Simulation summary

Calculations on initially bare MgO(100), after adsorbing 2.8 HBr per nm² (1.41 nm² cell) with r²SCAN+rVV10 (remark: a rebuilt layer, which a real surface needn't reach) yield a mean Bader charge before the modification (lifted surface Mg bonded to 3 Br of the added atoms) of 1.74 e and a mean Bader charge after the modification (lifted surface Mg bonded to 3 Br of the added atoms) of 1.69 e.

Calculations on near-interfacial interstitial H in a stack of nitrided SiO2 on the polar faces of 4H-SiC (4.7 Å into the 4H-SiC from interface 2, the C face, (000-1), of 4H-SiC against nitrided SiO2, bonded to 1 C at charge +1, bonded to 4 Si at charge -1) with HSE06 (remark: one site in one model; its depth differs with its charge; this method missed its lab check) yield an effective correlation energy U (charge 0) of -1.05 eV.